compound & case & theory & remark & result \\
\hline
hydroxylated α-cristobalite SiO₂(101) with 4.9 single silanols per nm² & reaction O-VCl3* + H2O → O-VCl2(OH)* + HCl (co-reactant's ligand exchange; following O-H* + VCl4 → O-VCl3* + HCl; the grafted V is bonded to one O and one OH of the surface), 1.63 nm² simulation cell & RPBE//r2SCAN+rVV10 & r2SCAN+rVV10 missed its lab check on barriers & Ea from the adsorbed state 0.64 eV; apparent activation energy (TS relative to the separated reactants) -0.01 eV; Ea,rev (from adsorbed products) 0.26 eV; overall barrier height, largest energy difference between any state and a later, higher one, counting desorption 0.64 eV \\
otherwise H-covered Si(001)-2×1 & reaction Si2Cl6(g) → Si2Cl5* + Cl* (dissociative adsorption) at neighbouring atoms of two dimers in one row (bare Si and bare Si), 2.36 nm² cell & RPBE//r2SCAN+rVV10 & r2SCAN+rVV10 missed its lab check on barriers & Ea from the adsorbed state 0.33 eV; apparent activation energy (TS relative to the separated reactants) 0.90 eV; activation energy for the back reaction 2.45 eV; overall barrier height, largest energy difference between any state and a later, higher one 0.90 eV \\